| Crystal | Space group | Theory | Electron effective mass [mₑ] |
|---|---|---|---|
| Ge8Te7Se | R3m | HSE06 with spin-orbit coupling where it matters, over all directions | 0.23 |
| rhombohedral ordered MgTe<sub>0.5</sub>Se<sub>0.5</sub> | R3m, no. 160 | HSE06 with spin-orbit coupling where it matters, over all directions | 0.22 |